LuAuSnS3 (Cmcm) by PET-OMat-S (machine-learned potential) => bulk modulus 43 GPa
NiAl2B2 (P4/mbm) by SevenNet-0 (machine-learned potential) => bulk modulus 130 GPa